formula  space group  case  theory  remark  result  measured
cubic Pd-Hg compound PdHg  P2_13  -  DFT-r2SCAN  -  calculated band gap 0.00 eV  -
cubic Nb-Ga compound Nb7Ga  Im-3m  -  DFT-r2SCAN  -  calculated band gap 0.00 eV  -
Cs2Zn3GeSb4  C222  -  DFT-r2SCAN  -  volume per atom 31.7 Å3/atom  -
fresnoite-type Rb2V3O8  -  (100) slab  HSE06, as a correction to r2SCAN+rVV10  a learned potential puts a cut that couldn't be used 0.17 J/m² lower  HSE06 ionisation potential (IP) 6.11 eV; depth of the HSE06 conduction band edge below the vacuum level at the most stable surface 3.19 eV  -
triclinic C4H6ON2S2  P-1  -  r2SCAN+rVV10  -  density 1.62 g cm⁻³; energy above the convex hull of competing phases 266 meV/atom; atomization energy per atom 4.34 eV atom⁻¹  -
rhombohedral strontium gallium oxide Sr3Ga2O6  R-3  (10-11) slab  DFT-r2SCAN  perhaps lowered by a distortion  surface energy 1.00 J m-2  -
Sr2CdZn3  Cm  -  DFT-r2SCAN  -  calculated band gap 0.00 eV  -
rhombohedral Fe-Al compound Fe3Al  R-3m  -  DFT-r2SCAN  -  B_0 163 GPa  Fe3Al (Fm-3m): bulk modulus = 136 GPa (298 K, isothermal)
tetragonal ordered Cd0.25Zn0.75Se  I-42m  -  DFT-r2SCAN  -  shear modulus G 25 GPa; E 66 GPa  -
In9SnTe6  I4/m  -  r2SCAN+rVV10  -  calculated band gap 0.00 eV  -
trigonal ytterbium aluminum germanide YbAl2Ge2  P-3m1  -  DFT-r2SCAN  -  ΔE_f -0.50 eV atom⁻¹  -
monoclinic Mn2Sb3O6Cl  P2/c  -  r2SCAN+U+rVV10  -  shear modulus G 14 GPa; E 37 GPa  -
rhombohedral Ge2P2S6  R-3  -  r2SCAN+rVV10  -  net spin moment 0.00 Bohr magnetons per atom  -
tetragonal SrHCl  P4/nmm  -  DFT-r2SCAN  -  ΔE_f -1.82 eV atom⁻¹  -
ZnAl2Te4  I-4  (102) surface, atoms: as cut, against: ZnTe  r2SCAN+rVV10  -  semi-local DFT ionization potential (IP) 5.39 eV; semilocal electron affinity χ = E_vac − E_C 3.32 eV  -
cubic dysprosium silver antimonide Dy3Ag3Sb4  I-43d  -  the study of doping limits (r2SCAN, against HSE06's band edges)  -  E_C − E_F at the n-type doping limit 0.34 eV; p-type doping limit relative to the valence band maximum -0.30 eV  -